Calculated properties

ZnAl (P6₃/mmc) by DFT (r2SCAN) => resistivity at 300 K 6 μΩ cm